Calculated properties

## MgAl2GeN4 [Pmn21, #31], carriers: electrons
full matrix elements in PBEsol, on HSE06's bands results
electron mobility from full matrix elements: 640 cm²/(V s)

## Hf3Rh4Si4 [Immm, #71]
r2SCAN results
volume: 15.3 Å³/atom

## ZrTiO4 [P21212, #18]
r2SCAN results
volume: 11.4 Å³/atom

## ThRe2Al10 [Cmcm, #63]
r2SCAN results
calculated band gap: 0.00 eV

## ScCo3C(110) slab [Pm-3m, #221]
r2SCAN results
surface energy: 2.51 J/m2

## CaZnO2 [Pnma, #62]
r2SCAN results
volume: 11.9 Å³/atom

## Ti2Cu [I4/mmm, #139]
r2SCAN results
resistivity at 300 K: 26.8 μΩ cm

## CaSn4Te5 [R-3m]
r2SCAN+rVV10 results
calculated Kane energy of the transition across the least direct gap: 0.52 eV

## Ta3WB4 [Amm2, #38]
r2SCAN results
width of the hyperbolic range of photon energy: 0.00 eV
chroma C*: 8
lightness L*: 78.8
redness a*: -1
yellowness b*: 8
least plasma energy over polarisations: 4.80 eV

## Ba2ZnS3(013) slab [Pnma, #62]
r2SCAN results
surface energy: 0.39 J/m2

## BaAgBiSe3 [P21/m, #11]
HSE06 results
calculated least direct gap: 1.65 eV

## Fe4Al3Si [I4/mmm, #139]
r2SCAN results
volume: 11.7 Å³/atom

## Sc2V3O8 [C2, #5]
r2SCAN results
largest atomic moment: 1.34 μB
magnetisation: 0.00 T
lead of parallel spins over the best other order: -9 meV per magnetic atom

## MgHgTe2 [I-42d, #122], temperature: 300
HSE06 results
lattice thermal conductivity along c at 300 K by the Boltzmann equation in HSE06: 1.17 W/(m K)

## Sc2B3C2 [Cmmm]
r2SCAN results
magnetic moment: 0.00 μB/atom

## Ge5Te6 [R-3], (0001) surface
r2SCAN results
surface energy: 0.11 J/m2

## PaPt2Al [Fm-3m, #225]
r2SCAN results
density: 14.22 g/cm³
energy above competing phases: 231 meV/atom
cohesive energy: 6.22 eV/atom
states at Fermi level: 0.94 per eV per atom

## Sc2PbP [R-3m]
r2SCAN results
density: 6.12 g/cm³
energy above competing phases: -7 meV/atom
cohesive energy: 4.69 eV/atom
states at Fermi level: 0.36 per eV per atom

## NbGeAs(001) slab [P4/nmm, #129]
r2SCAN results
work function: 5.21 eV

## Ca3Au [Pnma]
r2SCAN results
root-mean-square Fermi velocity: 3.49 10⁵ m/s

## BaCd2P2 [P-3m1, #164]
HSE06 results
magnetic moment: 0.00 μB/atom

## Bi2CdMnO6 [C2/c, #15]
r2SCAN+U results
free path beyond which half of the heat is carried at 300 K by the Boltzmann equation in r2SCAN+U: 26.9 nm
share of the heat-carrying phonons' scattering that is by four-phonon collisions at 300 K by the Boltzmann equation in r2SCAN+U: 8.2 %

## MnFe2Sn3 [Cmmm], (001) surface
r2SCAN results
work function: 4.66 eV

## Fe2TiSi [Fm-3m]
r2SCAN+rVV10 results
volume: 11.2 Å³/atom

## SrMnTeO6(0001) slab [P312, #149]
r2SCAN results
surface energy: 1.04 J/m2

## Zn4Se3S [P-43m]
HSE06 results
lattice thermal conductivity in its best direction at 300 K by the Boltzmann equation in HSE06: 16.06 W/(m K)

## Bi6WO12 [R-3]
HSE06 results
formation energy: -1.35 eV/atom

## Zr5Sb3O [P63/mcm, #193]
the bands' velocities (r2SCAN, with PBEsol's spin-orbit correction) results
plasma energy in r2SCAN, with any correction for spin-orbit coupling: 2.25 eV

## CuHg2GaSe4 [I-4, #82]
r2SCAN+rVV10 results
volume: 25.0 Å³/atom

## Ti3Nb3Sn2 [R32, #155], ISPIN = 1
r2SCAN results
bulk modulus: 143 GPa

## Fe5Ir3 [P4/mmm, #123]
r2SCAN results
bulk modulus: 235 GPa

## Dy5Ru2Te2 [Cmcm, #63], temperature: 300
Boltzmann equation in r2SCAN results
mean width of the phonons, as a share of their frequency, in r2SCAN at 300 K: 3.2 %
share of the lattice thermal conductivity that is tunnelling between modes at 300 K by the Boltzmann equation in r2SCAN: 21.00 %